DFT results

1. glassy InGaZnO4, O atom (neighbours Ga at 1.88 Å (which has 5 O), Zn at 2.08 Å (4 O), In at 2.12 Å (5 O), Zn at 2.44 Å (5 O)), pristine structure from quench run 7: r²SCAN (remark: not checked against measurements; a learned potential made the glass) initial-state O 1s binding-energy shift (relative to its element's mean in the defect-free film) -0.17 eV